Computed values

When the reaction H2* → 2 H* on Si-terminated MnP-type RhSi(011) (axes b < a < c) precovered with 15.2 H per nm² (1.58 nm² cell) is calculated with harmonic transition-state theory on rev-vdW-DF2 (remark: this method missed its lab check on clean surfaces' barriers; any barrier to entering the layer is left out), the log10 of the reactive uptake coefficient at 300 °C, excluding site blocking by the layer is -4.0.
We ran rev-vdW-DF2 on Ag on Mo's site in free-standing monolayer 2H-MoTe2 and found that its stable charge state at midgap Fermi level is 0.00 e.